* one aluminum atom on an unsupported, defect-free monolayer of 1H-MoTe2: r2SCAN+rVV10 (remark: this method missed its lab check; at its deepest site the atom has taken the place of one Mo, which it pushed off) Eb at the lowest-energy site, relative to the free atom (positive = bound) 2.01 eV, energy relative to bulk Al at its deepest site 1.72 eV
* titanium monosilicide [Pnma], Co atom occupying a Ti lattice site: PBEsol on r2SCAN geometries atomic magnetic moment of cobalt 0 μ_B